DFT results

Within r2SCAN meta-GGA, tetragonal GaScZn2 [P4/mmm] is found to have a Sc–Ga nearest-neighbor distance of 2.83 Å and a nearest-neighbour Zn–Zn distance of 2.83 Å. trigonal manganese phosphorus trisulfide [P-31m] was studied in r²SCAN+rVV10, where its electron density-of-states effective mass equals 2.4 m_e, its effective density of states in the conduction band at room temperature equals 9.2e+19 cm⁻³, its ΔE to next CB (same spin) equals 0.01 eV, its effective hole mass equals 4.0 m_e, its hole DOS effective mass equals 8.9 m_e and its valence-band effective DOS at room temperature equals 6.6e+20 cm⁻³.